r2SCAN predicts that Nb4Mo2Ge3C3 (C2/c) has a ρλ product along the least favorable axis of 16.4 ×10⁻¹⁶ Ω m². r2SCAN gives Hf3NiIr2ZnGa2 (Amm2) a ρλ product along the least favorable axis of 40.1 ×10⁻¹⁶ Ω m². r2SCAN gives Pt4Ge2Bi3 (C2/m) a ρλ product along the least favorable axis of 33.3 ×10⁻¹⁶ Ω m². r2SCAN gives Fe2Ni3 (C2/m) a ρλ product along the least favorable axis of 11.1 ×10⁻¹⁶ Ω m² and a charge-current spin polarization Pj of 77 %. r2SCAN predicts that Nb4CS5 (C2/m) has a ρλ product along the least favorable axis of 362 ×10⁻¹⁶ Ω m². r2SCAN predicts that YMnSi (Pnma) has a ρλ product along the least favorable axis of 30.6 ×10⁻¹⁶ Ω m². r2SCAN+U predicts that Pu2HCl3 (C2/m) has a ρλ product along the least favorable axis of 286 ×10⁻¹⁶ Ω m². r2SCAN gives Ca2Au4Al3Sn (P-4m2) a ρλ product along the least favorable axis of 31.5 ×10⁻¹⁶ Ω m². r2SCAN gives La6PtAu5 (Immm) a ρλ product along the least favorable axis of 15.9 ×10⁻¹⁶ Ω m². r2SCAN gives Sc2MgRh5B2 (P4/mbm) a ρλ product along the least favorable axis of 22.8 ×10⁻¹⁶ Ω m². r2SCAN predicts that YScPt2 (P4/mmm) has a ρλ product along the least favorable axis of 9.10 ×10⁻¹⁶ Ω m². r2SCAN gives La2PtAu3Ge4 (P-4m2) a ρλ product along the least favorable axis of 26.9 ×10⁻¹⁶ Ω m². r2SCAN+U predicts that CuPtCrO6 (C2/c) has a ρλ product along the least favorable axis of 48.5 ×10⁻¹⁶ Ω m² and a charge-current spin polarization Pj of -100 %. r2SCAN predicts that RhAl5 (Pmma) has a ρλ product along the least favorable axis of 23.4 ×10⁻¹⁶ Ω m². r2SCAN gives Sc5NS4 (I4/m) a ρλ product along the least favorable axis of 17.2 ×10⁻¹⁶ Ω m². r2SCAN gives BaAg3F12 (R-3c) a ρλ product along the least favorable axis of 382 ×10⁻¹⁶ Ω m² and a charge-current spin polarization Pj of -100 %. r2SCAN gives Pt4Zn (I4/m) a ρλ product along the least favorable axis of 15.4 ×10⁻¹⁶ Ω m². r2SCAN gives CaYRh2Ga (Imm2) a ρλ product along the least favorable axis of 21.5 ×10⁻¹⁶ Ω m². r2SCAN gives CuZnSeS (R3m) a ρλ product along the least favorable axis of 20.8 ×10⁻¹⁶ Ω m². r2SCAN gives Zr3NbZn2 (Cmmm) a ρλ product along the least favorable axis of 19.4 ×10⁻¹⁶ Ω m². r2SCAN gives Ta3In (P4/mmm) a ρλ product along the least favorable axis of 25.7 ×10⁻¹⁶ Ω m². r2SCAN+rVV10 gives Tl3HgSe2 (C2/m) a ρλ product along the least favorable axis of 45.2 ×10⁻¹⁶ Ω m². r2SCAN+rVV10 gives AgSe4 (P21/c) a ρλ product along the least favorable axis of 74.9 ×10⁻¹⁶ Ω m². r2SCAN gives Zr3Ti2Co4 (C2/m) a ρλ product along the least favorable axis of 27.7 ×10⁻¹⁶ Ω m². r2SCAN predicts that Hf2GaGe (P21/m) has a ρλ product along the least favorable axis of 32.6 ×10⁻¹⁶ Ω m². r2SCAN predicts that Ti3NbZn2 (Cmmm) has a ρλ product along the least favorable axis of 20.9 ×10⁻¹⁶ Ω m² and a charge-current spin polarization Pj of 3 %. r2SCAN gives AgAl4 (I4/mmm) a ρλ product along the least favorable axis of 10.8 ×10⁻¹⁶ Ω m². r2SCAN gives Ti2Ta2Pt (I4/mmm) a ρλ product along the least favorable axis of 18.9 ×10⁻¹⁶ Ω m². r2SCAN predicts that Pt9Sn2Sb (P4/mmm) has a ρλ product along the least favorable axis of 41.4 ×10⁻¹⁶ Ω m². r2SCAN predicts that Hf3Co2In3 (P-62m) has a ρλ product along the least favorable axis of 26.5 ×10⁻¹⁶ Ω m². r2SCAN gives AuSe (C2/c) a ρλ product along the least favorable axis of 92.6 ×10⁻¹⁶ Ω m². r2SCAN+rVV10 predicts that Ba3Te2Br (C2/m) has a ρλ product along the least favorable axis of 37.6 ×10⁻¹⁶ Ω m².